First-principles data

When the reaction RuCl2(CO)3* + Al* → RuCl(CO)3* + AlCl* on Al-terminated RuAl(100) precovered with 14.9 Al per nm² (1.61 nm² cell) is calculated with optB88-vdW//rev-vdW-DF2 (remark: the same calculation in rev-vdW-DF2 missed its lab check on clean surfaces' barriers; the surface itself rearranges; the layer is metastable; no saddle was found on the path; the clean surface's cell may differ in width), the peak energy shift ΔE_peak vs. the clean surface (proposed path, gas-referenced energies) is -0.24 eV. We ran ωB97M-V/SMD//B3LYP-D4 on the aqueous cleavage of the Ti-O bond of Ti(OH)3-OSi(OH)3 (a cluster model of a silicate of Ti) by H2O2 (keeping its O-O bond) (3 further explicit waters, etchant at 1 mol/L, a path on which the metal first binds the new group) (remark: this method missed its lab check; the change with temperature is unreliable; the metal has fewer neighbors than in many solids, so may react far more easily than its film; the metal may hold too few waters; ωB97M-V's barriers on metals are below measured ones; forms with a further bridge, which can be much lower, were left out) and found that its overall free-energy barrier ΔG‡ (80 °C, largest climb from the reactants or any earlier minimum) is 41.8 kJ mol⁻¹ and its log10 of the pseudo-first-order Eyring rate constant per bond in s⁻¹ at 80 °C and 1 mol/L etchant is 6.7.